DFT results

cubic AlIn3S4 (space group #221); PET-OMat-S (machine-learned potential); ΔE_f -0.39 eV/atom
cubic InRh2Zn (space group #225); MACE-MPA-0 (machine-learned potential); ΔE_f -0.44 eV/atom
Rb2AuCuSe2 (space group C2/m); DFT-r2SCAN; ΔE_f -0.85 eV/atom
Ti2AlN (space group P63/mmc); PET-MAD-S 1.6 (machine-learned potential); ΔE_f -1.31 eV/atom
monoclinic As3B2In2Sb (space group #8); DFT (LDA) (remark: doubtful: it includes the strain energy of another functional's geometry); ΔE_f 0.20 eV/atom
cubic CaGaTiZn (space group #216); MACE-MPA-0 (machine-learned potential); ΔE_f -0.13 eV/atom
trigonal Br3CsK2 (space group #164); SevenNet-l3i5 (machine-learned potential); ΔE_f -1.86 eV/atom
trigonal Cu2Ge2LaY (space group #164); PET-MAD-S 1.6 (machine-learned potential); ΔE_f -0.78 eV/atom
LaHf2CoIr (space group Cmcm); DFT-HSE06; ΔE_f -0.42 eV/atom
stannite Cu2CdSnS4 (space group I-42m); DFT-PBEsol; ΔE_f -0.45 eV/atom
rhombohedral Br2CaCd (space group #166); DFT-HSE06; ΔE_f -1.53 eV/atom
trigonal N3TaTiV (space group #143); vdW-DF-cx (remark: doubtful: it includes the strain energy of another functional's geometry); ΔE_f -1.39 eV/atom